1. Al2 Mg1 Se4, Ge incorporated on the Al sublattice (GeAl) in a sheet, 1 in 8: r2SCAN (remark: doubtful) workfunction 4.56 eV
2. Se1 Te1 W1, freestanding sheet: HISS workfunction 4.82 eV